Q: What does DD-PBE0 on HSE06 geometries give for substitutional aluminum neighboring substitutional aluminum (AlSi–AlSi) in silicon (charge -1, spin 1/2, about D3d symmetry, nucleus: Si with 4 Si at 2.35 to 2.36 Å, 3.74 Å from the atom with the most spin, mean of 6 alike)?
A: The ∫(ρ↑ − ρ↓) dV over the atom's Voronoi cell is 0.027 electrons.